DFT results

We ran hybrid DFT (HSE06) on the (001) facet of YGe (space group I4$_{1}$/amd) (d$_{slab}$ = 16.0 Å) (remark: doubtful: it includes the strain energy of another functional's geometry) and found that its surface energy is 0.97 J/m². We ran hybrid DFT (HSE06) on N substituting for S (N$_\text{S}$) (next to 1 Cu and 3 In) in CuInS$_{2}$ (space group R3m) (1 out of 14) (remark: doubtful: it includes the strain energy of another functional's geometry) and found that its substitution energy is 1.86 eV. When NiAuIn$_{2}$ (space group P-3m1) is calculated with BEEF-vdW (remark: doubtful: it includes the strain energy of another functional's geometry), the formation energy is -0.12 eV per atom. We ran DFT-PBEsol on Y$_{8}$Ni (space group P-62m) and found that its formation energy is -0.09 eV per atom. When TiAg$_{8}$ (space group I4/mmm) is calculated with DFT (r2SCAN), the volume is 17.3 Å³ per atom. When Cd$_{2}$SnGeAs$_{4}$ (space group I-42m) is calculated with PET-OMat-S (machine-learned potential) (remark: without LO-TO splitting), the highest zone-center phonon is 240 cm⁻¹. When substitutional N on the O site (N_O) (site 3 of 4) in orthorhombic V2TiMoO8 (space group Cmm2) (1 in every 16 substituted) is calculated with DFT (r2SCAN), the lattice constant a is 6.519 Å, the lattice constant b is 6.557 Å, the lattice constant c is 5.840 Å, the mean distance from the doped site to its 3 nearest neighbours is 1.917 Å and the change in volume per atom is 0.410 %. When Sc$_{2}$PdCu$_{2}$ (space group I4/mmm) is calculated with PET-OMat-S (machine-learned potential) (remark: without LO-TO splitting), the highest zone-center phonon is 257 cm⁻¹. We ran DFT-PBEsol on LuAlH6 (space group Fm-3m) (remark: doubtful) and found that its hole mass (harmonic mean over directions) is 0.627 m_e. We ran r2SCAN+SOC on the (001) surface of TaVSi (space group Pnma) (11.8 Å film) (remark: doubtful: it includes the strain energy of another functional's geometry) and found that its surface energy is 3.01 J/m². When S substituting for As (S$_\text{As}$) (site 1 of 3) in Ga$_{4}$NAs$_{3}$ (space group Pm) (1 out of 12) is calculated with DFT (LDA), the computed gap between filled and empty levels is 0.000 eV. When the (110) facet of MnGe$_{4}$Se$_{5}$ (space group I4) (d$_{slab}$ = 12.3 Å) is calculated with hybrid DFT (HSE06), the computed band gap is 1.16 eV. We ran hybrid DFT (HSE06) on the (010) surface of NaHClBr (space group Cm) (4.4 Å film) and found that its computed band gap is 5.89 eV. We ran hybrid DFT (HSE06) on CaPt2In (space group P63/mmc) and found that its density of states within about 0.4 eV of the Fermi level is 0.352 states/eV per atom. When Li$_{4}$Sr$_{4}$As$_{3}$P (space group Pm) is calculated with B3LYP, the computed band gap is 2.25 eV. When BaMgO$_{2}$ (space group Pnma) is calculated with DFT-PBEsol, the lowest optical phonon at the zone centre (negative if imaginary) is 18.16 cm⁻¹. We ran DFT-PBEsol on KScSeS (space group C2/m) and found that its formation energy is -1.71 eV per atom. We ran DFT (LDA) on the (100) facet of PtPd$_{6}$Au$_{2}$ (space group C2/m) (d$_{slab}$ = 8.3 Å) and found that its computed band gap is 0.00 eV. We ran hybrid DFT (HSE06) on the (101) surface of RhGa4 (space group P-421c) (7.9 Å film) and found that its work function is 3.88 eV. We ran DFT-PBEsol on the (001) facet of Ca$_{2}$BN$_{2}$F (space group Pnma) (d$_{slab}$ = 9.9 Å) and found that its surface energy is 0.79 J/m². When Pt$_{2}$GeSn (space group Pmmn) is calculated with PET-OMAD-S (machine-learned potential), the volume is 18.4 Å³ per atom. We ran r2SCAN+D3(BJ) on Hf$_{3}$Zr$_{2}$S$_{4}$Se$_{6}$ (space group Cm) (remark: doubtful) and found that its electron effective mass is 0.55 electron masses. We ran DFT-PBEsol on Li$_{6}$Sn$_{2}$SiF$_{18}$ (space group P3) and found that its energy of mixing from Li2SnF6 and Li2SiF6 in the P321 structure is 5.377 meV/atom. When the (100) facet of VRhAs (space group Pnma) (d$_{slab}$ = 9.1 Å) is calculated with DFT-PBEsol, the computed band gap is 0.00 eV. We ran TASK on Re substituting for Zn (Re$_\text{Zn}$) (site 3 of 5) in ZnS (space group Cm) (1 out of 15) (remark: doubtful: a missing or small moment may come from starting with too little spin, or none) and found that its net spin moment of the cell is 1.053 μB and its largest spin moment on one atom is 0.680 μB. We ran r2SCAN+SOC on the (001) facet of Ti$_{2}$W$_{2}$C$_{3}$ (space group C2/m) (d$_{slab}$ = 10.3 Å) and found that its work function is 4.08 eV. When a neutral vacant Pt site (Va$_\text{Pt}$) in PtPd$_{3}$In$_{4}$ (space group R-3m) (32-atom supercell, referenced to the pure elements) is calculated with DFT-PBEsol, the formation energy is 0.93 eV. We ran DFT (LDA) on a thin (100)-oriented layer of VWRu (approximately 8 Å thick, with Fe on the outermost Ru sites) and found that its density of states within about 0.2 eV of the Fermi level is 1.142 states/eV per atom, its spin polarisation near the Fermi level is -23.48 % and its largest spin moment on one atom is 2.449 μB. We ran DFT-PBEsol on a neutral Hf-on-Nb antisite in Hf3NbC2Si2 (space group P3m1) (32-atom cell) and found that its density of states within about 0.4 eV of the Fermi level is 0.368 states/eV per atom. When the (101) facet of Ba$_{5}$Zn$_{4}$Ga (space group P4/mmm) (d$_{slab}$ = 11.7 Å) is calculated with HISS, the computed band gap is 0.00 eV. When Si substituting for Ga (Si$_\text{Ga}$) in Hf$_{3}$Ta$_{2}$Ga$_{3}$ (space group P6$_{3}$/mcm) (1 out of 12) is calculated with hybrid DFT (HSE06), the density of states within about 0.4 eV of the Fermi level is 0.328 states/eV per atom. When Cs$_{2}$I$_{3}$Br (space group Cm) is calculated with DFT (r2SCAN), the formation energy is -1.43 eV per atom.